At the PBEsol level, anhydrite (CaSO4) (Cmcm) shows a theoretical Eg^dir of 6.582 eV.
According to HSEsol, a two-dimensional crystal of HAlO2 (+1.2% uniaxial strain in its plane, at right angles to a shortest lattice vector) (remark: doubtful: the run may have ended in a false, metastable or unconverged electronic or spin state) has a theoretical Eg^dir of 5.865 eV.
At the WC level, ScGaAl2N4 (Pm) shows a theoretical Eg^dir of 3.185 eV.
At the PBEsol level, Li2KInF6 (Fm-3m) shows a theoretical Eg^dir of 4.643 eV.